When In2Pd2O7 pyrochlore (at 300 K) is calculated with r2SCAN, the 100 × F_cubic/F_harmonic at classical thermal displacements is 12, the four-phonon scattering as a percentage of all scattering of heat-carrying phonons is 6 and the coherences' conductivity κ_C as a percentage of total lattice thermal conductivity is 5.

When SnZnSbP (I2_12_12_1, orthorhombic) (at 600 K) is calculated with r2SCAN+rVV10, the 100 × F_cubic/F_harmonic at classical thermal displacements is 26, the four-phonon scattering as a percentage of all scattering of heat-carrying phonons is 24 and the coherences' conductivity κ_C as a percentage of total lattice thermal conductivity is 2.

When the strontium niobium nitride Sr2NbN3 (C2/c, monoclinic) (at 600 K) is calculated with r2SCAN, the 100 × F_cubic/F_harmonic at classical thermal displacements is 20, the four-phonon scattering as a percentage of all scattering of heat-carrying phonons is 14 and the coherences' conductivity κ_C as a percentage of total lattice thermal conductivity is 38.

We ran r2SCAN on the yttrium gold oxide YAuO3 (P2_1/m, monoclinic) (at 600 K) and found that its 100 × F_cubic/F_harmonic at classical thermal displacements is 21, its four-phonon scattering as a percentage of all scattering of heat-carrying phonons is 8 and its coherences' conductivity κ_C as a percentage of total lattice thermal conductivity is 5.

When olivine-type TbNaGeO4 (at 300 K) is calculated with r2SCAN, the 100 × F_cubic/F_harmonic at classical thermal displacements is 16, the four-phonon scattering as a percentage of all scattering of heat-carrying phonons is 5 and the coherences' conductivity κ_C as a percentage of total lattice thermal conductivity is 7.

We ran r2SCAN on ordered Sc2Se0.5S2.5 (C2/m, monoclinic) (at 300 K) and found that its 100 × F_cubic/F_harmonic at classical thermal displacements is 19, its four-phonon scattering as a percentage of all scattering of heat-carrying phonons is 6 and its coherences' conductivity κ_C as a percentage of total lattice thermal conductivity is 4.

When BaIn2P4O14 (C2/c, monoclinic) (at 600 K) is calculated with r2SCAN, the 100 × F_cubic/F_harmonic at classical thermal displacements is 18, the four-phonon scattering as a percentage of all scattering of heat-carrying phonons is 24 and the coherences' conductivity κ_C as a percentage of total lattice thermal conductivity is 62.

When Al (Fm-3m) (at 600 K) is calculated with r2SCAN, the 100 × F_cubic/F_harmonic at classical thermal displacements is 28, the four-phonon scattering as a percentage of all scattering of heat-carrying phonons is 30 and the coherences' conductivity κ_C as a percentage of total lattice thermal conductivity is 1.

When K2SmP2S7 (C2) (at 300 K) is calculated with r2SCAN+rVV10, the 100 × F_cubic/F_harmonic at classical thermal displacements is 18, the four-phonon scattering as a percentage of all scattering of heat-carrying phonons is 15 and the coherences' conductivity κ_C as a percentage of total lattice thermal conductivity is 30.

We ran r2SCAN on ordered Ga0.125Al0.875N (Cm, monoclinic) (at 600 K) and found that its 100 × F_cubic/F_harmonic at classical thermal displacements is 17 and its four-phonon scattering as a percentage of all scattering of heat-carrying phonons is 4.

When dipotassium telluride (Fm-3m, cubic) (at 300 K) is calculated with r2SCAN+rVV10, the 100 × F_cubic/F_harmonic at classical thermal displacements is 29, the four-phonon scattering as a percentage of all scattering of heat-carrying phonons is 13 and the coherences' conductivity κ_C as a percentage of total lattice thermal conductivity is 2.

When the calcium antimonide Ca2Sb (I4/mmm, tetragonal) (at 600 K) is calculated with r2SCAN+rVV10, the 100 × F_cubic/F_harmonic at classical thermal displacements is 24, the four-phonon scattering as a percentage of all scattering of heat-carrying phonons is 17 and the coherences' conductivity κ_C as a percentage of total lattice thermal conductivity is 9.

When the barium yttrium copper selenide BaYCuSe3 (Cmcm, orthorhombic) (at 600 K) is calculated with r2SCAN+rVV10, the 100 × F_cubic/F_harmonic at classical thermal displacements is 28, the four-phonon scattering as a percentage of all scattering of heat-carrying phonons is 17 and the coherences' conductivity κ_C as a percentage of total lattice thermal conductivity is 17.

When MgGaAlTe3Se (P1) (at 600 K) is calculated with r2SCAN+rVV10, the 100 × F_cubic/F_harmonic at classical thermal displacements is 26, the four-phonon scattering as a percentage of all scattering of heat-carrying phonons is 15 and the coherences' conductivity κ_C as a percentage of total lattice thermal conductivity is 3.

When the sodium scandium sulfide NaScS2 (R-3m, rhombohedral) (at 300 K) is calculated with r2SCAN, the 100 × F_cubic/F_harmonic at classical thermal displacements is 19, the four-phonon scattering as a percentage of all scattering of heat-carrying phonons is 15 and the coherences' conductivity κ_C as a percentage of total lattice thermal conductivity is 2.

We ran r2SCAN on KNb3O8 (Cmcm) (at 300 K) and found that its 100 × F_cubic/F_harmonic at classical thermal displacements is 14, its four-phonon scattering as a percentage of all scattering of heat-carrying phonons is 10 and its coherences' conductivity κ_C as a percentage of total lattice thermal conductivity is 14.

When the lithium indium molybdenum oxide LiInMo3O8 (P3m1, trigonal) (at 600 K) is calculated with r2SCAN+U, the 100 × F_cubic/F_harmonic at classical thermal displacements is 18, the four-phonon scattering as a percentage of all scattering of heat-carrying phonons is 5 and the coherences' conductivity κ_C as a percentage of total lattice thermal conductivity is 6.

We ran r2SCAN+rVV10 on the gadolinium tin iodide Gd2SnI2 (P-3m1, trigonal) (at 300 K) and found that its 100 × F_cubic/F_harmonic at classical thermal displacements is 21, its four-phonon scattering as a percentage of all scattering of heat-carrying phonons is 11 and its coherences' conductivity κ_C as a percentage of total lattice thermal conductivity is 1.

When hexagonal dieuropium trioxide (at 300 K) is calculated with r2SCAN, the 100 × F_cubic/F_harmonic at classical thermal displacements is 15, the four-phonon scattering as a percentage of all scattering of heat-carrying phonons is 8 and the coherences' conductivity κ_C as a percentage of total lattice thermal conductivity is 3.

When the cesium indium sulfide Cs3InS3 (C2/m, monoclinic) (at 300 K) is calculated with r2SCAN+rVV10, the 100 × F_cubic/F_harmonic at classical thermal displacements is 24, the four-phonon scattering as a percentage of all scattering of heat-carrying phonons is 13 and the coherences' conductivity κ_C as a percentage of total lattice thermal conductivity is 21.

We ran r2SCAN+rVV10 on the rubidium magnesium sulfide Rb6MgS4 (P6_3mc, hexagonal) (at 300 K) and found that its 100 × F_cubic/F_harmonic at classical thermal displacements is 25, its four-phonon scattering as a percentage of all scattering of heat-carrying phonons is 9 and its coherences' conductivity κ_C as a percentage of total lattice thermal conductivity is 13.

When BaBiO4B (Pnma, orthorhombic) (at 600 K) is calculated with r2SCAN, the 100 × F_cubic/F_harmonic at classical thermal displacements is 22, the four-phonon scattering as a percentage of all scattering of heat-carrying phonons is 15 and the coherences' conductivity κ_C as a percentage of total lattice thermal conductivity is 25.

When Ca2MnWO6 (P21/c) (at 300 K) is calculated with r2SCAN+U, the 100 × F_cubic/F_harmonic at classical thermal displacements is 17, the four-phonon scattering as a percentage of all scattering of heat-carrying phonons is 9 and the coherences' conductivity κ_C as a percentage of total lattice thermal conductivity is 15.

We ran r2SCAN on the yttrium bismuth oxide Y3BiO7 (P-1, triclinic) (at 600 K) and found that its 100 × F_cubic/F_harmonic at classical thermal displacements is 21, its four-phonon scattering as a percentage of all scattering of heat-carrying phonons is 19 and its coherences' conductivity κ_C as a percentage of total lattice thermal conductivity is 37.